Computed values

Formula & Space group & Method & Formation energy from the elements [eV per atom] \\
\hline
Ba2RhZnN & P4/mmm & r²SCAN+rVV10 & -0.5 \\
Hf2Zn2Sn & Cmmm & r²SCAN & -0.3 \\
CuNb4Te2Se6 & C2/m & r²SCAN+rVV10 & -0.8 \\
CsTl(NO3)2 & C2/c & r²SCAN & -0.8 \\
Ti2RhIr5 & Amm2 & r²SCAN & -0.7 \\
Ca2PbZrO6 & R3 & r²SCAN & -2.8 \\
LaYbAl3O7 & P21 & r²SCAN & -3.4 \\
La6Ag3Zn & P21/m & r²SCAN & -0.2 \\